Simulation summary

Cs4AuSF (space group I4mm) by r2SCAN+rVV10 → mean Bader charge (Cs) 0.79 e, mean Bader charge (Au) -0.80 e, mean Bader charge (S) -1.49 e, mean Bader charge (F) -0.88 e
RbPdInF6 (space group C2) by r2SCAN shifted to the HSE06 gap → refractive index at 589 nm (at 34° from c) 1.43, refractive index at 589 nm (at 39° from a) 1.50, refractive index at 589 nm (along b) 1.51
HfVB2 (space group Amm2) by r2SCAN meta-GGA → volume 11.0 Å³ per atom
Ti4VS8 (space group R-3m) by r2SCAN meta-GGA → states at the Fermi level 0.35 per eV per atom
MgMoPd6 (space group P4/mmm) by r2SCAN meta-GGA (remark: metallic, and in good metals electrons carry most of the heat) → electronic thermal conductivity by Wiedemann Franz at 300 K 23 W/(m K), bulk over shear modulus 2.10, longitudinal sound speed 5.33 km/s, transverse sound speed 2.88 km/s, mean sound speed 3.21 km/s, Debye temperature 389 K, minimum lattice thermal conductivity 1.0 W/(m K)
Fe4CoSi (space group P4/mmm) by r2SCAN meta-GGA → shear modulus 102 GPa, Young's modulus 261 GPa, Poisson ratio 0.28, density 7.70 g/cm³, hydrostatic bulk modulus 196 GPa, universal anisotropy index 0.67
Mn2VO5 (space group C2/c) by r2SCAN+U → bulk modulus 113 GPa
Ni3SnSe2S2 (space group C2) by r2SCAN meta-GGA → elastic constant (C11) 81.9 GPa, elastic constant (C12) 45.8 GPa, elastic constant (C13) 40.5 GPa, elastic constant (C22) 79.9 GPa, elastic constant (C23) 53.5 GPa, elastic constant (C33) 97.3 GPa